Relaxed structures from a DFT study of interstitial N at the threading edge (a-type) dislocation in GaN (P63mc)

They can include metastable forms and reference structures, such as a clean host or a free molecule. Learned potentials proposed many of the starting structures, and made any amorphous part.

The defect in the dipole's cell (Ga340N341, charge +3), relaxed in r2SCAN:
681
Lattice="27.1075 0 -0.0001 1.6682 27.6389 -0.0003 0 0 10.3674" pbc="T T T"
Ga 22.81 0.199 0.006
Ga 26.23 0.374 0.008
Ga 2.527 0.549 0.005
Ga 5.921 0.697 0.002
Ga 9.281 0.689 0
Ga 24.461 2.951 -0.001
Ga 0.731 3.101 0.001
Ga 4.149 3.293 0.001
Ga 7.61 3.457 0.001
Ga 3.333 8.749 -0.001
Ga 25.767 11.252 -0.001
Ga 24.221 13.958 0.001
Ga 3.069 14.466 -0.001
Ga 22.687 16.607 0.01
Ga 25.639 16.918 -0.001
Ga 1.515 17.181 0.007
Ga 4.554 17.349 0.002
Ga 23.979 19.53 0.022
Ga 26.971 19.887 0.029
Ga 2.933 20.058 0.009
Ga 6.057 20.156 0.002
Ga 28.228 22.713 0.012
Ga 4.365 22.846 0.005
Ga 7.613 22.91 0
Ga 22.804 25.042 0.015
Ga 26.316 25.301 0.019
Ga 2.589 25.458 0.01
Ga 5.939 25.591 0.003
Ga 9.255 25.632 0
Ga 25.104 22.629 0.084
N 18.03 8.443 1.943
N 21.159 8.384 1.944
N 24.297 8.416 1.945
N 27.412 8.543 1.945
N 14.938 8.586 1.942
N 3.341 8.763 1.938
N 11.918 8.795 1.933
N 6.159 9.167 1.894
N 9.108 9.187 1.89
N 19.641 11.201 1.936
N 22.703 11.176 1.937
N 16.611 11.348 1.936
N 25.753 11.279 1.939
N 1.649 11.492 1.938
N 13.615 11.545 1.935
N 4.583 11.797 1.926
N 10.684 11.824 1.922
N 7.632 11.932 1.921
N 21.179 13.956 1.928
N 24.195 14.012 1.933
N 18.189 14.109 1.931
N 27.182 14.228 1.938
N 15.2 14.305 1.934
N 3.047 14.485 1.937
N 12.223 14.527 1.931
N 6.091 14.64 1.933
N 9.177 14.653 1.931
N 22.663 16.732 1.926
N 19.754 16.868 1.923
N 25.627 16.947 1.934
N 16.772 17.06 1.933
N 1.496 17.2 1.946
N 13.777 17.259 1.935
N 4.543 17.361 1.942
N 7.634 17.422 1.939
N 10.726 17.387 1.936
N 24.038 19.626 1.914
N 18.391 19.789 1.929
N 21.258 19.787 1.863
N 15.401 19.985 1.936
N 12.323 20.113 1.94
N 6.056 20.158 1.947
N 9.198 20.173 1.944
N 20.68 22.118 1.917
N 17.349 22.606 1.943
N 14.092 22.782 1.949
N 19.456 0.13 1.967
N 22.799 0.147 1.975
N 16.089 0.262 1.963
N 26.214 0.323 1.97
N 2.52 0.512 1.968
N 12.679 0.485 1.963
N 5.92 0.675 1.971
N 9.284 0.669 1.969
N 17.828 2.91 1.96
N 21.133 2.866 1.961
N 24.454 2.917 1.964
N 14.479 3.05 1.961
N 0.727 3.066 1.965
N 4.147 3.261 1.969
N 11.07 3.261 1.966
N 7.611 3.452 1.982
N 19.52 5.623 1.953
N 22.772 5.618 1.955
N 16.26 5.708 1.955
N 26.049 5.693 1.958
N 2.273 5.853 1.964
N 12.952 5.869 1.96
N 5.695 6.124 1.976
N 9.539 6.146 1.973
N 26.97 19.901 1.962
N 2.932 20.067 1.951
N 24.902 22.475 1.971
N 28.201 22.689 1.964
N 4.361 22.831 1.959
N 7.611 22.898 1.955
N 10.851 22.881 1.952
N 22.79 24.962 1.99
N 19.371 25.075 1.967
N 26.276 25.218 1.978
N 2.577 25.42 1.969
N 15.933 25.362 1.958
N 12.575 25.541 1.959
N 5.935 25.567 1.964
N 9.256 25.613 1.962
N 21.588 21.103 2.237
Ga 19.472 2.002 2.59
Ga 22.799 2.017 2.593
Ga 16.126 2.123 2.588
Ga 26.176 2.164 2.597
Ga 2.474 2.348 2.598
Ga 12.732 2.329 2.592
Ga 5.905 2.528 2.6
Ga 9.31 2.525 2.598
Ga 21.144 4.717 2.589
Ga 17.872 4.761 2.587
Ga 24.425 4.764 2.59
Ga 0.642 4.899 2.593
Ga 14.57 4.893 2.587
Ga 4.034 5.089 2.6
Ga 11.188 5.096 2.595
Ga 7.605 5.307 2.637
Ga 16.436 7.548 2.587
Ga 19.577 7.466 2.588
Ga 22.738 7.459 2.589
Ga 25.896 7.53 2.591
Ga 1.908 7.672 2.592
Ga 13.341 7.693 2.587
Ga 4.931 7.876 2.592
Ga 10.334 7.894 2.587
Ga 21.166 10.215 2.588
Ga 24.258 10.249 2.59
Ga 18.083 10.279 2.587
Ga 15.047 10.43 2.586
Ga 27.322 10.381 2.592
Ga 3.219 10.603 2.59
Ga 12.052 10.637 2.586
Ga 6.138 10.963 2.592
Ga 9.135 10.979 2.59
Ga 19.642 13.021 2.586
Ga 22.705 12.993 2.588
Ga 25.753 13.106 2.59
Ga 16.63 13.184 2.583
Ga 1.641 13.332 2.59
Ga 13.64 13.388 2.583
Ga 4.609 13.612 2.592
Ga 10.668 13.639 2.588
Ga 7.637 13.735 2.59
Ga 21.172 15.749 2.589
Ga 24.222 15.818 2.589
Ga 18.185 15.931 2.577
Ga 15.205 16.142 2.583
Ga 27.196 16.056 2.596
Ga 3.068 16.311 2.595
Ga 12.213 16.353 2.586
Ga 6.104 16.459 2.592
Ga 9.17 16.472 2.589
Ga 22.664 18.508 2.57
Ga 19.748 18.661 2.575
Ga 25.599 18.752 2.618
Ga 16.816 18.886 2.587
Ga 1.459 19.028 2.606
Ga 13.815 19.091 2.585
Ga 4.522 19.188 2.595
Ga 7.631 19.249 2.59
Ga 10.741 19.215 2.587
Ga 18.819 21.555 2.577
Ga 26.675 21.698 2.64
Ga 15.644 21.803 2.576
Ga 2.78 21.889 2.602
Ga 12.435 21.942 2.583
Ga 6.006 21.987 2.592
Ga 9.224 22.004 2.587
Ga 21.042 24.165 2.588
Ga 24.625 24.305 2.637
Ga 17.556 24.429 2.583
Ga 28.049 24.513 2.61
Ga 14.199 24.615 2.585
Ga 4.295 24.663 2.597
Ga 7.604 24.734 2.592
Ga 10.893 24.718 2.588
Ga 22.794 26.89 2.599
Ga 19.413 26.977 2.582
Ga 26.221 27.066 2.605
Ga 15.996 27.204 2.587
Ga 2.527 27.253 2.6
Ga 5.918 27.408 2.596
Ga 12.61 27.386 2.59
Ga 9.266 27.458 2.593
Ga 7.639 8.433 2.716
Ga 23.57 21.304 2.731
N 21.145 4.73 4.547
N 17.873 4.775 4.546
N 24.426 4.783 4.548
N 14.571 4.915 4.547
N 16.439 7.544 4.533
N 19.578 7.466 4.536
N 22.738 7.462 4.537
N 25.895 7.532 4.536
N 1.904 7.668 4.532
N 13.349 7.684 4.528
N 4.919 7.862 4.523
N 10.35 7.877 4.519
N 7.643 8.149 4.512
N 21.165 10.208 4.53
N 24.265 10.24 4.531
N 18.076 10.265 4.528
N 15.036 10.408 4.528
N 27.335 10.364 4.531
N 3.235 10.584 4.53
N 12.039 10.616 4.526
N 6.157 10.917 4.509
N 9.119 10.934 4.506
N 19.631 13.004 4.522
N 22.71 12.98 4.525
N 25.774 13.083 4.527
N 16.611 13.157 4.523
N 1.659 13.311 4.532
N 13.624 13.365 4.526
N 4.627 13.585 4.523
N 10.653 13.612 4.52
N 7.638 13.711 4.518
N 21.167 15.725 4.512
N 24.248 15.783 4.515
N 18.161 15.894 4.513
N 27.203 16.042 4.536
N 15.2 16.127 4.526
N 3.077 16.293 4.533
N 12.205 16.335 4.526
N 6.109 16.444 4.529
N 9.167 16.456 4.526
N 22.701 18.444 4.472
N 19.761 18.597 4.488
N 25.566 18.753 4.548
N 16.861 18.886 4.529
N 1.444 19.018 4.546
N 13.832 19.079 4.531
N 4.517 19.18 4.541
N 7.631 19.243 4.536
N 10.747 19.207 4.533
N 18.975 21.585 4.544
N 15.693 21.804 4.542
N 12.454 21.944 4.543
N 6.001 21.994 4.549
N 9.229 22.009 4.544
N 21.027 24.183 4.547
N 14.21 24.629 4.549
N 19.472 2.02 4.555
N 22.803 2.038 4.557
N 16.121 2.154 4.551
N 26.178 2.196 4.557
N 2.477 2.384 4.561
N 12.729 2.361 4.556
N 5.909 2.557 4.569
N 9.308 2.551 4.567
N 0.641 4.926 4.551
N 4.038 5.125 4.562
N 11.187 5.127 4.559
N 7.612 5.326 4.596
N 23.427 21.358 4.606
N 26.612 21.719 4.579
N 2.76 21.897 4.559
N 24.609 24.318 4.585
N 17.573 24.448 4.55
N 28.033 24.536 4.569
N 4.289 24.684 4.559
N 10.898 24.732 4.55
N 7.605 24.751 4.553
N 22.796 26.903 4.568
N 19.405 27.019 4.55
N 26.22 27.093 4.566
N 15.997 27.232 4.552
N 2.525 27.286 4.562
N 5.92 27.436 4.561
N 12.611 27.409 4.556
N 9.268 27.481 4.558
Ga 19.458 0.176 5.186
Ga 22.817 0.196 5.188
Ga 16.067 0.321 5.181
Ga 26.224 0.365 5.191
Ga 2.525 0.547 5.189
Ga 12.668 0.522 5.182
Ga 5.92 0.696 5.186
Ga 9.281 0.689 5.184
Ga 17.825 2.939 5.179
Ga 21.137 2.894 5.181
Ga 24.462 2.949 5.183
Ga 0.73 3.099 5.184
Ga 14.472 3.084 5.178
Ga 4.148 3.292 5.185
Ga 11.066 3.292 5.18
Ga 7.61 3.457 5.185
Ga 19.523 5.633 5.177
Ga 22.773 5.629 5.178
Ga 16.264 5.716 5.174
Ga 26.047 5.706 5.178
Ga 2.267 5.862 5.176
Ga 12.957 5.876 5.171
Ga 5.697 6.134 5.175
Ga 9.531 6.155 5.171
Ga 18.031 8.431 5.177
Ga 21.16 8.375 5.178
Ga 24.298 8.408 5.179
Ga 27.41 8.531 5.181
Ga 14.942 8.569 5.177
Ga 3.333 8.749 5.183
Ga 11.929 8.778 5.178
Ga 6.191 9.126 5.171
Ga 9.082 9.146 5.168
Ga 19.634 11.175 5.178
Ga 22.707 11.153 5.18
Ga 16.599 11.318 5.176
Ga 25.766 11.254 5.181
Ga 1.659 11.473 5.181
Ga 13.608 11.523 5.176
Ga 4.602 11.776 5.179
Ga 10.668 11.803 5.176
Ga 7.633 11.919 5.178
Ga 21.176 13.909 5.181
Ga 24.22 13.966 5.182
Ga 18.162 14.057 5.177
Ga 27.203 14.204 5.185
Ga 15.181 14.279 5.176
Ga 3.068 14.466 5.183
Ga 12.205 14.506 5.177
Ga 6.1 14.629 5.181
Ga 9.17 14.641 5.179
Ga 22.702 16.634 5.161
Ga 19.706 16.747 5.181
Ga 25.644 16.928 5.2
Ga 16.754 17.034 5.18
Ga 1.514 17.181 5.191
Ga 13.761 17.239 5.179
Ga 4.553 17.35 5.187
Ga 7.634 17.415 5.182
Ga 10.717 17.376 5.18
Ga 24.018 19.651 5.246
Ga 18.426 19.773 5.194
Ga 26.965 19.895 5.202
Ga 15.409 19.969 5.182
Ga 2.93 20.062 5.195
Ga 12.325 20.106 5.181
Ga 6.056 20.157 5.187
Ga 9.198 20.172 5.182
Ga 17.352 22.63 5.188
Ga 28.19 22.704 5.209
Ga 4.359 22.846 5.191
Ga 14.096 22.793 5.18
Ga 7.612 22.91 5.184
Ga 10.852 22.891 5.181
Ga 22.842 25.044 5.207
Ga 19.31 25.201 5.185
Ga 26.287 25.26 5.211
Ga 15.915 25.401 5.183
Ga 2.582 25.453 5.195
Ga 5.938 25.59 5.187
Ga 9.254 25.632 5.184
Ga 12.567 25.564 5.181
Ga 21.281 19.251 5.311
Ga 20.585 22.476 5.267
Ga 24.844 22.479 5.293
N 16.081 0.277 7.146
N 12.678 0.486 7.146
N 17.826 2.915 7.144
N 21.134 2.872 7.145
N 24.456 2.922 7.147
N 0.729 3.068 7.148
N 14.476 3.054 7.144
N 19.519 5.624 7.137
N 22.773 5.619 7.138
N 16.258 5.708 7.138
N 26.051 5.694 7.141
N 2.275 5.853 7.147
N 12.95 5.87 7.144
N 18.028 8.44 7.126
N 21.159 8.38 7.127
N 24.299 8.414 7.129
N 27.414 8.541 7.128
N 14.936 8.585 7.125
N 3.341 8.765 7.122
N 11.918 8.796 7.117
N 6.159 9.168 7.077
N 9.107 9.188 7.074
N 19.638 11.19 7.118
N 22.704 11.166 7.12
N 16.608 11.341 7.12
N 25.758 11.27 7.122
N 1.648 11.496 7.123
N 13.614 11.545 7.118
N 4.583 11.798 7.109
N 10.683 11.825 7.106
N 7.631 11.933 7.104
N 21.174 13.926 7.11
N 24.207 13.982 7.113
N 18.179 14.091 7.115
N 27.178 14.238 7.126
N 15.199 14.307 7.118
N 3.046 14.489 7.12
N 12.222 14.528 7.115
N 6.091 14.641 7.117
N 9.176 14.653 7.115
N 22.681 16.623 7.076
N 19.729 16.811 7.107
N 25.606 16.975 7.137
N 16.775 17.064 7.119
N 1.492 17.207 7.129
N 13.777 17.261 7.119
N 4.541 17.361 7.126
N 7.633 17.423 7.123
N 10.726 17.388 7.12
N 21.294 19.499 7.132
N 18.429 19.798 7.115
N 26.951 19.916 7.138
N 15.412 19.986 7.121
N 2.922 20.065 7.137
N 12.328 20.113 7.124
N 6.053 20.157 7.131
N 9.199 20.173 7.128
N 17.399 22.598 7.136
N 4.356 22.829 7.145
N 14.109 22.778 7.135
N 7.611 22.897 7.139
N 10.856 22.88 7.136
N 19.357 25.13 7.148
N 15.936 25.361 7.143
N 12.577 25.539 7.143
N 5.934 25.566 7.149
N 9.256 25.612 7.146
N 19.456 0.144 7.154
N 22.804 0.165 7.156
N 26.218 0.331 7.154
N 2.52 0.512 7.152
N 5.92 0.675 7.155
N 9.284 0.668 7.153
N 4.148 3.261 7.153
N 11.069 3.261 7.15
N 7.611 3.451 7.166
N 5.695 6.125 7.16
N 9.539 6.146 7.157
N 23.926 19.685 7.17
N 20.821 22.328 7.152
N 24.859 22.472 7.204
N 28.184 22.684 7.161
N 22.799 25.01 7.174
N 26.279 25.236 7.172
N 2.576 25.42 7.154
Ga 22.428 21.08 7.712
Ga 19.473 2.01 7.773
Ga 22.801 2.024 7.776
Ga 16.122 2.131 7.773
Ga 26.178 2.168 7.778
Ga 2.474 2.348 7.781
Ga 12.731 2.329 7.776
Ga 5.905 2.528 7.784
Ga 9.31 2.525 7.782
Ga 21.144 4.72 7.772
Ga 17.871 4.763 7.771
Ga 24.426 4.767 7.774
Ga 0.643 4.9 7.777
Ga 14.568 4.895 7.771
Ga 4.035 5.089 7.784
Ga 11.187 5.096 7.779
Ga 7.605 5.307 7.82
Ga 16.434 7.548 7.771
Ga 19.576 7.465 7.772
Ga 22.739 7.459 7.773
Ga 25.897 7.53 7.774
Ga 1.91 7.672 7.776
Ga 13.34 7.693 7.771
Ga 4.931 7.877 7.775
Ga 10.334 7.894 7.771
Ga 21.165 10.211 7.772
Ga 24.261 10.245 7.774
Ga 18.08 10.274 7.771
Ga 15.044 10.427 7.771
Ga 27.325 10.377 7.775
Ga 3.219 10.606 7.774
Ga 12.051 10.638 7.769
Ga 6.138 10.964 7.776
Ga 9.134 10.98 7.774
Ga 19.635 13.007 7.77
Ga 22.707 12.982 7.772
Ga 25.763 13.093 7.774
Ga 16.622 13.176 7.769
Ga 1.639 13.338 7.773
Ga 13.638 13.389 7.767
Ga 4.608 13.614 7.775
Ga 10.667 13.639 7.772
Ga 7.636 13.736 7.774
Ga 21.164 15.716 7.769
Ga 24.239 15.78 7.774
Ga 18.172 15.91 7.771
Ga 15.206 16.146 7.767
Ga 27.185 16.077 7.775
Ga 3.062 16.316 7.777
Ga 12.213 16.355 7.77
Ga 6.102 16.461 7.775
Ga 9.17 16.473 7.772
Ga 22.714 18.359 7.766
Ga 19.754 18.609 7.782
Ga 25.532 18.83 7.776
Ga 16.841 18.9 7.769
Ga 1.431 19.04 7.781
Ga 13.824 19.093 7.769
Ga 4.514 19.189 7.777
Ga 10.744 19.216 7.77
Ga 7.63 19.25 7.773
Ga 18.95 21.571 7.759
Ga 26.558 21.73 7.752
Ga 15.675 21.803 7.765
Ga 2.76 21.89 7.774
Ga 12.444 21.942 7.767
Ga 6.002 21.987 7.774
Ga 9.225 22.004 7.771
Ga 21.049 24.21 7.766
Ga 24.616 24.249 7.777
Ga 17.57 24.433 7.769
Ga 28.036 24.51 7.778
Ga 14.204 24.613 7.77
Ga 4.291 24.661 7.778
Ga 7.604 24.733 7.775
Ga 10.895 24.717 7.772
Ga 22.805 26.901 7.778
Ga 19.407 27 7.773
Ga 26.221 27.07 7.777
Ga 15.997 27.205 7.772
Ga 2.525 27.253 7.78
Ga 5.918 27.407 7.779
Ga 12.611 27.385 7.774
Ga 9.266 27.457 7.777
Ga 7.639 8.434 7.9
N 19.472 2.019 9.739
N 22.802 2.04 9.742
N 16.121 2.151 9.737
N 26.178 2.201 9.74
N 2.477 2.385 9.744
N 12.729 2.36 9.74
N 21.144 4.731 9.731
N 17.873 4.775 9.73
N 24.426 4.784 9.732
N 0.641 4.928 9.735
N 14.571 4.914 9.732
N 4.038 5.125 9.746
N 11.187 5.127 9.743
N 16.438 7.544 9.717
N 19.577 7.466 9.72
N 22.738 7.461 9.721
N 25.895 7.532 9.72
N 1.904 7.668 9.716
N 13.349 7.684 9.712
N 4.919 7.862 9.707
N 10.351 7.877 9.703
N 7.643 8.149 9.695
N 21.164 10.207 9.714
N 24.265 10.239 9.715
N 18.075 10.264 9.713
N 15.037 10.41 9.713
N 27.336 10.362 9.716
N 3.235 10.584 9.713
N 12.04 10.616 9.71
N 6.157 10.917 9.693
N 9.12 10.934 9.69
N 19.628 13 9.707
N 22.71 12.976 9.71
N 25.777 13.079 9.712
N 16.614 13.161 9.71
N 1.659 13.313 9.714
N 13.625 13.366 9.71
N 4.627 13.585 9.707
N 10.653 13.612 9.704
N 7.639 13.711 9.702
N 21.163 15.713 9.698
N 24.243 15.77 9.707
N 18.178 15.906 9.708
N 27.203 16.049 9.716
N 15.204 16.127 9.71
N 3.077 16.294 9.717
N 12.207 16.335 9.71
N 6.109 16.444 9.712
N 9.168 16.456 9.71
N 22.69 18.358 9.687
N 19.784 18.612 9.704
N 25.566 18.782 9.715
N 16.864 18.887 9.711
N 1.439 19.021 9.729
N 13.834 19.08 9.715
N 4.517 19.179 9.723
N 7.632 19.243 9.719
N 10.748 19.207 9.717
N 22.265 21.155 9.67
N 18.969 21.591 9.718
N 26.614 21.707 9.748
N 15.695 21.806 9.727
N 2.764 21.893 9.738
N 12.454 21.945 9.726
N 6.002 21.993 9.732
N 9.229 22.009 9.728
N 17.578 24.451 9.735
N 14.212 24.63 9.734
N 4.29 24.683 9.742
N 10.899 24.733 9.734
N 7.605 24.751 9.737
N 19.405 27.011 9.744
N 26.218 27.108 9.746
N 15.998 27.231 9.736
N 2.525 27.288 9.745
N 5.92 27.436 9.744
N 12.611 27.409 9.74
N 9.268 27.481 9.742
N 5.909 2.557 9.753
N 9.309 2.551 9.751
N 7.612 5.326 9.779
N 21.024 24.205 9.755
N 24.594 24.313 9.766
N 28.034 24.536 9.751
N 22.802 26.901 9.756
Ga 21.329 19.544 10.218
Ga 20.787 22.337 10.216
Ga 17.38 22.622 10.344
Ga 19.455 0.173 10.364
Ga 16.071 0.313 10.363
Ga 12.67 0.521 10.365
Ga 17.825 2.938 10.362
Ga 21.136 2.894 10.365
Ga 14.473 3.082 10.362
Ga 11.067 3.292 10.364
Ga 19.522 5.633 10.361
Ga 22.773 5.629 10.362
Ga 16.264 5.716 10.358
Ga 26.047 5.706 10.362
Ga 2.267 5.863 10.361
Ga 12.958 5.875 10.355
Ga 5.697 6.135 10.359
Ga 9.531 6.155 10.355
Ga 18.03 8.431 10.361
Ga 21.159 8.375 10.362
Ga 24.298 8.407 10.363
Ga 27.41 8.53 10.365
Ga 14.943 8.57 10.361
Ga 11.929 8.778 10.362
Ga 6.191 9.126 10.354
Ga 9.082 9.146 10.351
Ga 19.633 11.174 10.363
Ga 22.707 11.151 10.364
Ga 16.601 11.321 10.36
Ga 1.659 11.474 10.364
Ga 13.608 11.523 10.359
Ga 4.602 11.776 10.363
Ga 10.668 11.803 10.359
Ga 7.634 11.918 10.362
Ga 21.172 13.905 10.363
Ga 18.168 14.068 10.359
Ga 27.202 14.205 10.365
Ga 15.183 14.28 10.359
Ga 12.206 14.507 10.361
Ga 6.101 14.629 10.365
Ga 9.171 14.641 10.363
Ga 19.733 16.79 10.358
Ga 16.76 17.037 10.358
Ga 13.764 17.239 10.362
Ga 7.635 17.415 10.366
Ga 10.718 17.376 10.364
Ga 18.433 19.784 10.357
Ga 15.412 19.971 10.361
Ga 12.326 20.106 10.363
Ga 9.199 20.172 10.365
Ga 14.1 22.792 10.359
Ga 10.853 22.891 10.363
Ga 19.337 25.168 10.361
Ga 15.922 25.397 10.363
Ga 12.569 25.563 10.364
